At the r²SCAN+rVV10 level, a polar o-phase (Pca21) Hf0.5Zr0.5O2 (001) film with 8 layers of metal ions and vacuum on both sides ([001] polar axis, layer-by-layer Hf/Zr ordering, in-plane lattice vectors relaxed, as-cut reference areas, adsorbate-free, faces assigned by as-cut polarity) (remark: not checked against measurements; the film left that phase as it relaxed, and what it became depends on the search) shows an avg. O bond length (O CN = 2, negative polar face) of 1.98 Å, an average net Bader charge of O with 2 cation neighbors at the P− surface of -1.24 e, an avg. O bond length (O CN = 4, negative polar face) of 2.22 Å and an average net Bader charge of O with 4 cation neighbors at the P− surface of -1.37 e.
According to DD-PBE0, fluorine incorporated in place of oxygen in a low-density amorphous InGaZnO4 network (mass density 5.53 g/cm³) (O site initially coordinated by four In (2.13, 2.16, 2.22, 2.34 Å), Fermi level at the CBM, chemical potentials from ½F2 and ½O2) (remark: a learned potential made the glass; not checked against measurements; one site in one model; the ion has left its site, so it's more like an interstitial near a neutral vacancy; includes a lasting rearrangement of the glass) has a formation energy at charge -1 of -0.94 eV.
According to a mean-field microkinetic model on optB88-vdW//rev-vdW-DF2 (worse than guessing on published processes), AB-type thermal ALD of Mo on Mo(110) (A = MoH2(EtCp)2, B = CH3OH) (doses: 10 Pa for 2 s then 100 Pa for 10 s, with 5 s purges) (remark: this model missed its lab check; the precursor already loosens a ligand as it lands; the model has no sink for the precursor's carbon, so any that stays limits growth; no growth of Mo, with solid C favoured; that may be false, as this functional puts deposition too far uphill) has a net Mo atom uptake per ALD cycle at 100 °C of 0.00 atoms/nm², a net Mo atom uptake per ALD cycle at 200 °C of 0.00 atoms/nm², a net Mo atom uptake per ALD cycle at 300 °C of 0.00 atoms/nm² and a net Mo atom uptake per ALD cycle at 400 °C of 0.00 atoms/nm².
At the r2SCAN level, the hcp Ru(0001)/7 O atoms per nm²/hcp Ru(0001) junction (stack order bottom → top, close-packed rows ∥) (remark: an idealized interface; a lower structure may exist) shows a Bader charge transfer per unit area, O (positive when the O donates electrons) of -6.3 e/nm².
At the harmonic transition-state theory on r²SCAN+rVV10//rev-vdW-DF2 level, the elementary step Al(CH3)2* + NiCl2* → Al(CH3)2Cl* + NiCl* on Al/Ni-terminated NiAl(110) (remark: the same calculation in rev-vdW-DF2 missed its lab check on barriers; the saddle is only one stage's, and another may be higher; DFT didn't follow the whole path) shows a log10 of the forward reaction rate per site in s⁻¹ at unit coverages and 200 °C of 8.1, a log10 of the forward reaction rate per site in s⁻¹ at unit coverages and 300 °C of 8.7, a log10 of the forward reaction rate per site in s⁻¹ at unit coverages and 400 °C of 9.2 and a log10(k_rev/s⁻¹) at 300 °C, per site at unit coverages of 10.3.
According to HSE06, an Al(Si)-B(Si) pair in diamond cubic silicon (space group #227) (ground-state configuration in each charge state) has a formation energy change ΔE_form at the VBM for defect charge -1 and a -1.5% hydrostatic change in cell volume of -113 meV, a formation energy change ΔE_form at the VBM for defect charge -1 and a +1.5% hydrostatic change in cell volume of 104 meV, an E_f(ε) − E_f(0) for charge state q = -1 with EF at the VBM, biaxial strain ε = -2% in the (001) plane, most favorable orientation of -327 meV, an E_f(ε) − E_f(0) for charge state q = -1 with EF at the VBM, biaxial strain ε = +2% in the (001) plane, most favorable orientation of -26 meV, a formation energy at -1% strain under [110] uniaxial stress relative to the unstrained crystal, charge state -1, energetically most favourable orientation, Fermi level at the valence band maximum of -144 meV and a formation energy at +1% strain under [110] uniaxial stress relative to the unstrained crystal, charge state -1, energetically most favourable orientation, Fermi level at the valence band maximum of -16 meV.
At the r²SCAN+rVV10 level, the reaction [C4H10O3P]H* + MoCl5 → [C4H10O3P]MoCl4* + HCl at a full inhibitor layer of butylphosphonic acid (bound by BuPO3H2 + OH* → PC4H10O3* + H2O; 3.3 per nm²) on OH-terminated amorphous HfO2 (6.7 OH nm⁻²) (1.19 nm² periodic slab model) (remark: an unconfirmed saddle; one patch of a glass that a learned potential made) shows an interatomic distance between the reacting hydrogen and chlorine atoms at the transition state of 1.46 Å, an interatomic distance between the reacting molybdenum and oxygen atoms at the transition state of 2.06 Å, an interatomic distance between the reacting oxygen and hydrogen atoms at the transition state of 1.33 Å and an interatomic distance between the reacting molybdenum and chlorine atoms at the transition state of 2.64 Å.
According to HSE06, interstitial Pt in beta-Si3N4 (space group P63/m) (in its lowest form at each charge) (remark: not checked against measurements) has a minimum principal component of the elastic dipole tensor, charge state -2, Fermi level at the valence band maximum (positive for expansion) of 3.6 eV, an intermediate principal double-force moment of the defect (elastic dipole, positive = expansive), charge -2, Fermi level at the top of the valence band of 3.6 eV and an elastic dipole tensor, max. principal value (q = -2, EF at VBM, > 0 for expansion) of 13.5 eV.